First-principles data

Compound  Space group  Case  Method  Remark  Result
baddeleyite (zirconium(IV) oxide)  -  gallium at the zirconium position, charge +1, spin 1, about C1 symmetry, nucleus: Zr with 7 O at 2.06 to 2.27 Å, 3.72 Å from the atom with the most spin  HSE  a lower, rearranged state exists; the sign means little, as η is near 1  CQ(⁹¹Zr) 37.1 MHz; nuclear quadrupole coupling asymmetry η 0.95
monoclinic hafnium(IV) oxide  P21/c  pair made of tantalum at the hafnium position and zirconium at the hafnium position, charge 0, spin 1/2, about C1 symmetry, nucleus: O with 1 Ta at 2.15 Å, 1 Zr at 2.18 Å and 2 Hf at 2.21 to 2.27 Å, 2.15 Å from the atom with the most spin  HSE  -  isotropic ¹⁷O hyperfine constant A_iso 1.53 MHz; anisotropic ¹⁷O hyperfine coupling constant b (A∥ = a + 2b) -4.45 MHz; ¹⁷O quadrupole coupling constant -1.20 MHz; nuclear quadrupole coupling asymmetry η 0.32; site spin magnetisation (Voronoi-cell integration) 0.045 electrons; spin-up minus spin-down p occupation in the atom's PAW sphere 0.010 electrons
amorphous SiO2 surface at a coverage of 4.1 OH per nm²  -  surface O atom (bonded to Si, and to Sn of the adsorbate; 0.1 Å above the adsorbate-free surface's top heavy atom; one of 2 alike) beside the adsorbed product of the step O-H* + O-SnCl3* → (O)2SnCl2* + HCl (earlier: SnCl4 binds at O-H and loses Cl as HCl), adsorbed at a surface density of 0.69 × 10¹⁴ per cm²  HSE06 ΔSCF on r²SCAN+rVV10 geometries  its lab check passed, but had no case like this; one small patch, and a learned potential made the glass; the surface is metastable, as it has a lower form; the product may have lower forms  O 1s binding energy (referenced to the vacuum level of the adsorbate-free surface, calibrated to one measured line) 537.61 eV; oxygen 1s core-electron binding energy shift (ΔCEBE) from the same level in the substrate -0.56 eV
I elimination from adsorbed SiH2I2 to adsorbed SiH2I on Si-terminated NbSi2(10-12) already carrying 5.2 I/nm²  -  periodic surface cell of 1.53 square nanometres  harmonic transition-state theory on rev-vdW-DF2  this method missed its lab check on clean surfaces' barriers; the surface itself rearranges; an adsorbed state may be short-lived; a lower path, on which other bonds change too, may exist  log10 kb (s⁻¹ per site, unit coverages) at 300 °C -4.1
ClF3 adsorbed on Cl-terminated Si(111), with one Cl on each top Si atom  -  coverage 0.87 per nm², reacted: split into Cl (on Si), 2 × F (on Si) and SiFCl2 (with Cl2Si from the surface, unbound), 3 Cl-F bonds opened  RPBE-D3//r²SCAN+rVV10  not checked against measurements; other products may be lower  reactive adsorption energy relative to the gas-phase molecule (negative = exothermic) -8.41 eV
3C-carborundum  F-43m  iron at the silicon position, charge state +2, 2 unpaired electrons, free-carrier scattering neglected, defect concentration 1 × 10²⁰ cm⁻³  HSE06 (partly with r²SCAN force constants) + T-matrix and Boltzmann transport  the same calculation in r2SCAN missed its lab check on dopants that give free carriers; the defect's scattering is probably a little low; leaves out scattering by the defect's spin or reorientation; may not be converged in the phonon mesh; from a small supercell, whose images affect the defect strongly  κL at 200 K 383 W/(m·K); κL at 400 K 198 W/(m·K); κL at 600 K 139 W/(m·K)
breaking of the Si-O bond of Si(NH2)3-OSiH3 by HF together with H3PO4 in water (silicon oxynitride cluster model)  -  3 additional explicit water molecules, 1 M preassociated etchant, associative pathway  ωB97M-V/SMD//B3LYP-D4  this method missed its lab check; probably overstates the barrier, as another protonated group would leave first; a deeper minimum may come first, from which it would be higher  ΔG‡ component at 25 °C from the electronic energy in vacuum 171.3 kJ/mol; continuum solvation contribution to the Gibbs energy of activation at 25 °C -68.6 kJ/mol; ZPE part of the Gibbs barrier (25 °C) -7.8 kJ/mol; thermal enthalpy part of the Gibbs energy barrier at 25 °C -2.0 kJ/mol; entropic contribution (−TΔS‡) to the Gibbs free energy of activation at 25 °C 4.5 kJ/mol
bilayer of GaSe-type Ga2SSe (Se-Ga-Ga-S from the bottom) on SnS2 in AbC AbbA stacking  -  stacking sequence read from the bottom up, capital letters denote anions, lattice-matched by strain  rev-vdW-DF2  not checked against measurements; sensitive to the choice of valence shells  vdW gap d_vdW (atomic plane to atomic plane) 3.061 Å
disilicon dinitride oxide  Cmc21  cobalt at the silicon position, charge +1, spin 3, about C1 symmetry, nucleus: N with 2 Si at 1.75 to 1.76 Å and 1 Co at 1.90 Å, 1.9 Å from the atom with the most spin  PBEsol on HSE06 geometries  not a gapped ground state in this method  ¹⁴N isotropic hyperfine coupling constant 7.67 MHz; ¹⁴N anisotropic hyperfine constant b (A∥ = a + 2b) 2.40 MHz; ¹⁴N quadrupole coupling constant e²qQ/h 0.81 MHz; site spin magnetisation (Voronoi-cell integration) 0.588 electrons
O vacancy–NH complex near the amorphous SiO2/amorphous InGaZnO4 interface (model 2)  -  depth in a-InGaZnO4 = 1.3 Å, relative to interface 2  r²SCAN  one site in one model; a lower structure may be missing; the passivant doesn't stay bonded at the defect; includes a wider rearrangement of the stack; an unsure charge correction; not checked against measurements  binding energy relative to an isolated NH radical (positive if bound) with the Fermi level at the valence band maximum of amorphous InGaZnO4 6.85 eV
gas-phase dissociation LaCp2H⁺ (rearranged) → LaCpH⁺ + Cp  -  -  ωB97M-V//ωB97X-D3(BJ)  not checked against measurements  ΔE_diss(0 K) 2.77 eV
amorphous indium gallium oxide with an atomic In:Ga ratio of 1:1  -  Ga atom (bonded to 5 O; 3.99 Å from the defect) at an O vacancy holding one H (charge +1; as H on metal; the missing O was bonded to 3 In and 1 Ga; nearest metals In at 2.5 Å, In at 2.5 Å, In at 2.7 Å, Ga at 2.7 Å and In at 3.0 Å)  HSE06 on r²SCAN geometries  such values missed their lab check; a learned potential made the glass; includes a lasting rearrangement of the glass  quadrupole interaction constant C_Q of the ⁷¹Ga nucleus 18.6 MHz
(111) CdF2 surface  -  reaction Cd* + 2 F* + NH3(g) → Cd vacancy + CdF2(NH3)(g) at a top Cd atom (originally bonded to 7 F), in-plane supercell area: 1.50 nm2  r²SCAN+rVV10  not checked against measurements  overall energy of reaction per atom etched 3.95 eV
argutite (germanium(IV) oxide)  -  iron at the germanium position, spin-polarized, total moment 2 μB at charge state 0 and 3 μB at charge state -1, not the lowest-energy structure but a metastable one at charge state -1  DD-r²SCAN  a lower electronic state was found; such values missed their lab check  photoluminescence linewidth at 0 K for recombination of a conduction-band electron with the defect in charge state 0 0.72 eV; luminescence band width at 0 K for capture of a hole by the defect with charge -1 0.64 eV
bare (010) surface of β-Ga2O3  -  band of the C-H stretch of CH3 bonded to Si (mixed with the antisymmetric C-H stretch of CH3 bonded to N; one mode per cell) at the reacting site after the step SiMe3(NMe2) → SiMe3* + NMe2*, slab model with a cell area of 1.4 nm²  r²SCAN+rVV10  such values missed their lab check in r2SCAN+rVV10; the product may have lower forms  harmonic frequency 3053 1/cm; Morse-corrected vibrational frequency 2922 1/cm; harmonic band position after H → D exchange 2251 1/cm
rupture of the Si–N linkage upon HF2⁻ attack on SiF3–NHSi(NH2)3 (a molecular model of silicon nitride) in aqueous media  -  3 additional explicit water molecules, 1 M etchant, associative mechanism  ωB97M-V/SMD//B3LYP-D4  this method missed its lab check; another path, with a much lower barrier, may be taken instead; ωB97M-V's Si-N barriers are far below those from measured etch rates  ΔG‡(25 °C, largest rise from reactants or any earlier minimum) 42.9 kJ/mol; base-10 logarithm of the per-bond Eyring rate in s⁻¹ at 25 °C and an etchant concentration of 1 mol L⁻¹ 5.3
SiCl4 on Co/Si-terminated CoSi(100) in the presence of preadsorbed CH2CHCH2 (3.4 × 10¹⁴ cm⁻²)  -  periodic surface cell of 1.17 square nanometres  RPBE//rev-vdW-DF2  the same calculation in rev-vdW-DF2 missed its lab check on clean surfaces; it binds differently on the clean surface  adsorption energy difference from the bare surface (positive if weaker) 0.09 eV
SiHCl3* → SiHCl2* + Cl* on Si-terminated tetragonal MoSi2(112) with 16.9 preadsorbed Si atoms/nm²  -  periodic surface cell of 1.24 square nanometres  harmonic transition-state theory on r²SCAN+rVV10//rev-vdW-DF2  the same calculation in rev-vdW-DF2 missed its lab check on clean surfaces' barriers; the layer has a lower arrangement that the search missed; the surface itself rearranges; counts from the reactant's rearranged layer; the top may be too high, as its layer is in a higher form than the reactant's  log10 of the reactive sticking coefficient at 300 °C -6.0
the gas-phase ligand exchange Mo(N(CH3)2)4 + Al(CH3)3 → Mo(N(CH3)2)3(CH3) + Al(N(CH3)2)(CH3)2  -  -  transition-state theory with Eckart tunneling on PBE0-D3(BJ)//ωB97X-D3(BJ)  not checked against measurements; overstated, as the saddle lies below the reactants  log10 k at 100 °C (high-pressure limit, k in cm³ molecule⁻¹ s⁻¹) -16.1; log10 k at 200 °C (high-pressure limit, k in cm³ molecule⁻¹ s⁻¹) -15.8; log10 k at 300 °C (high-pressure limit, k in cm³ molecule⁻¹ s⁻¹) -15.6; log10 k at 400 °C (high-pressure limit, k in cm³ molecule⁻¹ s⁻¹) -15.4
monolayer AlInSSe2 in the α-In2Se3 structure (bottom to top: Se-Al-S-In-Se)  -  reversed form, fourfold metal above, in the cell of the polar form with fourfold metal below  HSE06 on r²SCAN+rVV10 geometries  not checked against measurements  calculated band gap 2.31 eV
silicon-doped Hf0.25Zr0.75O2 in the polar Pca2_1 phase, Si on 3.12% of cation sites  -  σ = 0, Zr24Hf7SiO64 SQS (one configuration), homogeneous P reversal through P4_2/nmc  r²SCAN+rVV10  this method missed its lab check; real films switch at far lower fields  forward intrinsic coercive field (maximum-slope estimate from the switching path) 6.8 MV/cm; Ec (intrinsic, max. path slope, backward) 6.6 MV/cm
ZB indium monophosphide  -  pair made of silicon at the indium position and a phosphorus monovacancy, lowest formation energy configuration for each q  DD-r²SCAN  -  charge-state transition level (0/+) referenced to the VBM 0.81 eV; rate of change with pressure of ET − EV for the (+1/0) level -28 meV/GPa; linear pressure coefficient of E_CBM − ε(+1/0) 116 meV/GPa
wurtzite gallium mononitride  P63mc  pair made of arsenic at the nitrogen position and the beryllium interstitial, charge +2, atom: Be with 3 N at 1.71 Å and 6 Ga at 2.27 to 2.59 Å, part of the defect  PBEsol ΔSCF on r²SCAN geometries  such values missed their lab check, which had only other elements  Be 1s BE shift referenced to the beryllium-on-gallium defect with charge -1 2.86 eV
amorphous In-Zn oxide (In:Zn = 2:1)  -  O atom (bonded to 4 In; 3.48 Å from the defect) at an O vacancy holding one H (charge +1; as H on metal; the missing O was bonded to 2 In and 2 Zn; nearest metals Zn at 2.2 Å, Zn at 2.3 Å, In at 2.3 Å, In at 2.6 Å and In at 3.0 Å)  r²SCAN  not checked against measurements; a learned potential made the glass; without the cell's charged background, about 0.2 eV higher per unit of positive charge; with the core hole its sign may differ  initial-state O 1s core-level binding energy shift relative to the O average in the defect-free film -0.21 eV; change in the atom's initial-state O 1s binding energy on introducing the defect 0.00 eV